DFT results

Crystal & Symmetry & Case & Theory & Remark & Electron affinity [eV] & experiment \\
\hline
ordered InP$_{0.5}$Sb$_{0.5}$ & - & (110)-oriented film, about 9 Å thick, with As for the outermost P & r2SCAN meta-GGA & - & 3.7 & - \\
chromium oxide Cr$_2$O$_3$ & Immm & (010) slab, 7.7 Å film & TPSS & not the ground state & 3.6 & Cr2O3 (R-3c): electron affinity = 3.93 eV \\
VGe$_2$O$_6$ (001) surface & C2/c & 5.2 Å film & DFT (PBEsol) & - & 5.7 & - \\
cadmium iodide CdI$_2$ & R$\bar{3}$m & 2D form, 3 layers & HSE06+D3 & - & 3.6 & - \\
CsRbPb2Bi2 & Imm2 & (010) surface, 14.0 Å film & DFT (PBEsol) & - & 3.3 & - \\
Bi2Se2Te & Immm & (100) surface, 10.6 Å film & HSE06 hybrid DFT & - & 4.5 & - \\
titanium chloride TiCl$_2$ & Fmm2 & 2D form, 2 layers & MS1 & - & 3.2 & - \\
KBH4 & P42/nmc & (001) surface, 16.3 Å film & MS2 & - & 0.6 & - \\
cesium lithium iridium bromide Cs$_2$LiIrBr$_6$ & P$\bar{3}$m1 & (11$\bar{2}$0) slab, 11.2 Å film & r2SCAN meta-GGA & - & 3.7 & - \\
GeSiC (110) surface & I4$_1$md & 4.7 Å film & DFT (PBEsol) & - & 3.2 & - \\
barium platinum telluride BaPtTe & P6$_3$/mmc & (11$\bar{2}$0) slab, 6.9 Å film & DFT (PBEsol) & - & 3.2 & - \\
CdGeN$_2$ & - & (010)-oriented film, about 14 Å thick (on the ordered crystal's own axes), with Zn for the outermost Cd & DFT (PBEsol) & - & 5.1 & - \\